Simulation summary

According to WC, AgCu3Ru2S6 [C2/m, monoclinic] has a density of states within about 0.4 eV of the Fermi level of 0.662 states/eV per atom.

According to DFT (PBEsol), MgCu2ZnO4 [P3m1, trigonal] has a density of 5.053 g/cm³, a mean distance to the nearest neighbour of 1.939 Å, a lattice constant a of 3.213 Å, a lattice constant c of 10.32 Å and a mean distance from the Cu site to its 4 nearest neighbours of 1.957 Å.

According to r2SCAN meta-GGA, Hf2Ni [I4/mcm, tetragonal] has a density of states within about 0.2 eV of the Fermi level of 0.783 states/eV per atom and a melting point of 1419 K.

According to PET-OMat-S (machine-learned potential), CuCoNi2Al4 [Pmmm] (+1% uniaxial strain along [010]) has an energy relative to the unstrained cell of 0.307 meV/atom and a uniaxial stress, positive in tension of 0.758 GPa.

According to DFT-LDA, Ga2AsBi [P-4m2] (at 0.5 GPa) has a volume of 21.7 Å³/atom.

At the DFT (PBEsol) level, Ti2InC [P63/mmc] (remark: without LO-TO splitting) shows a highest zone-center phonon frequency of 650 cm-1.

At the DFT (PBEsol) level, HfTi3N4 [Cmmm] shows a density of states within about 0.2 eV of the Fermi level of 0.405 states/eV per atom.

At the revPBE level, NiSi2 [Fm-3m] (-3% uniaxial strain along [001], other dimensions held) shows a density of states within about 0.2 eV of the Fermi level of 0.296 states/eV per atom, a mean Fermi velocity of 6.797 10⁵ m/s, an energy relative to the unstrained cell of 6.884 meV/atom and a uniaxial stress, positive in tension of -5.525 GPa.

At the DFT (PBE) level, HgZn3S4 [P3m1, trigonal] (biaxially strained by -0.75% in the (0001) plane) shows a calculated band gap of 0.76 eV.

According to DFT (PBE), InSc2N3 [P-3m1] (+1.6% biaxial strain in the (0001) plane) has an energy relative to the unstrained cell of 7.600 meV/atom and a mean in-plane stress, positive in tension of 6.600 GPa.

According to PBE+D3(BJ), SnPtS4 [P-3m1, trigonal] (remark: without LO-TO splitting) has a highest zone-center phonon frequency of 350 cm-1.

According to DFT (PBE), perovskite YCrO3 ([100]–[001] shear strain: +1.2%) (remark: not the ground state) has a calculated band gap of 1.35 eV.